Calculated properties

We ran r2SCAN on Pt6CuGa in No. 225 and found that its density is 18.41 g cm⁻³, its energy above the convex hull of competing phases is 35 meV atom⁻¹, its E_coh per atom is 5.38 eV/atom and its N(EF) is 0.99 per eV per atom.
We ran r2SCAN on RbBa4Nb13O22 in No. 107 and found that its density is 6.65 g cm⁻³, its energy above the convex hull of competing phases is 20 meV atom⁻¹, its E_coh per atom is 6.57 eV/atom and its N(EF) is 0.20 per eV per atom.
When Ti4Sn2C3 in No. 166 is calculated with r2SCAN, the density is 6.16 g cm⁻³, the E_coh per atom is 6.11 eV/atom and the N(EF) is 0.19 per eV per atom.
When stannite Cu2CdSiTe4 in No. 121 is calculated with r²SCAN+rVV10, the density is 5.86 g cm⁻³, the energy above the convex hull of competing phases is 8 meV atom⁻¹ and the E_coh per atom is 3.26 eV/atom. Measurements on it find a density of 5.8811 g/cm³ (tetragonal, calculated from X-ray cell).